Within PBEsol, Pt3Rh2Al [Cmmm] is found to have a volume of 14.2 Å³ per atom.
Within PBEsol, orthorhombic bismuth selenide (ε_biax = +1.5% in the (001) plane) (remark: doubtful) is found to have a hole mass (harmonic mean over directions) of 0.327 m_e. In the lab, unstrained Bi2Se3 (R-3m) shows a hole mass of 0.125 m_e.
Within RPA@PBEsol, MnFeSi2 [P4/mmm] (remark: doubtful: it includes the strain energy of another functional's geometry) is found to have an energy of formation of -0.26 eV per atom.
Within rMS-RPBEl, Al4Ir3RhCo2 [Amm2] is found to have a density of states within about 0.2 eV of the Fermi level of 0.665 states/eV per atom.
AuCu2Ag [P4/mmm] was studied in PET-OMat-S (machine-learned potential), where its bulk modulus equals 124 GPa.
Within r2SCAN, WNiP [P-62m] is found to have a density of states within about 0.2 eV of the Fermi level of 0.673 states/eV per atom.
Within PBEsol, YbPdAs [P-62m] (at 4 GPa) (remark: doubtful: the pseudopotential, basis or grid may have caused an error) is found to have a volume of 17.6 Å³ per atom.
TeI4 [I41/amd] (+1.2% biaxial strain in the (001) plane) was studied in rev-vdW-DF2, where its hole mass (harmonic mean over directions) equals 1.579 m_e, its energy relative to the unstrained cell equals 0.711 meV/atom and its mean in-plane stress, positive in tension equals 0.248 GPa.
Within MACE-MPA-0 (machine-learned potential), Sc3BiO [Pm-3m] (keeping the Sc3InO lattice) is found to have a longitudinal speed of sound in a polycrystal of 4.938 km/s, a transverse speed of sound in a polycrystal of 2.379 km/s and an elastic Debye temperature of 304.0 K.
Within optB86b-vdW, Re3Si [Fm-3m] is found to have an energy of formation of 0.16 eV per atom. In experiments on Re3Si (phase not stated), the formation enthalpy is -12.6 kcal/mol (298 K).
Within HSE03, Fe4IrPdGe2 [P-4m2] (remark: doubtful: it relaxed to a cell whose proportions differ from the given one's by over 8%) is found to have a density of states within about 0.2 eV of the Fermi level of 0.371 states/eV per atom, a spin polarisation near the Fermi level of -18.43 % and a largest spin moment on one atom of 3.241 μB.
MoIr2Co [Amm2] was studied in r2SCAN, where its bulk modulus equals 309 GPa.
SiC2N4 [Pn-3m] (ε_biax = +3.6% in the (111) plane) was studied in PBEsol, where its onset of strong absorption (10 per μm) equals 4.278 eV, its reflectance at 589 nm equals 8.270 %, its refractive index at 589 nm equals 1.807, its extinction coefficient at 589 nm equals 0.000, its refractive index at 193 nm equals 1.225 and its extinction coefficient at 193 nm equals 1.155.
HfCrCN [P3m1] was studied in OFR2 (remark: not the ground state), where its net moment equals 0.27 μB per atom.
In6GaP7 [R3] was studied in r2SCAN, where its mean electron mass equals 0.08 electron masses.
Within PBE0, normal spinel magnesium orthostannate [Fd-3m] is found to have a theoretical smallest direct gap of 4.433 eV.